Simulation summary

When the (111) intrinsic stacking fault in indium(III) phosphide (InP) (F4̄3m, no. 216) (2% in-plane biaxial compression) is calculated with r²SCAN (remark: not checked against measurements), the fault energy is 13.1 mJ/m².